| crystal | symmetry | system | theory | remark | substitution energy E<sub>sub</sub> [eV] |
|---|---|---|---|---|---|
| InAl<sub>3</sub>B<sub>2</sub>As<sub>6</sub> | P1 | Ge<sub>B</sub> center (site 1 of 2), 1-in-4 replacement | HSE06 | doubtful: it includes the strain energy of another functional's geometry | -1.00 |
| Mn5Fe3 | Cmmm | Al substituting for Fe (next to 4 Fe and 8 Mn), 1 in 12 | PBEsol | doubtful | -0.54 |
| NbTe<sub>4</sub> | C2/c | Ca<sub>Nb</sub> center, 1-in-6 replacement | HSE06 | doubtful: it includes the strain energy of another functional's geometry | -0.45 |
| hexagonal YSi<sub>2</sub> | - | Pd<sub>Si</sub> center, 1-in-16 replacement | LDA | doubtful: it includes the strain energy of another functional's geometry | -2.76 |